DFT results

Within PBEsol on rescaled r2SCAN geometries, O diffusing interstitially in trigonal diniobium nitride in P-31m (remark: not checked against measurements) is found to have a classical (001) in-plane migration barrier (no ZPE) of 1.88 eV and an energy barrier to diffusion parallel to the (001) plane with zero-point vibrational energy from r2SCAN of 1.86 eV.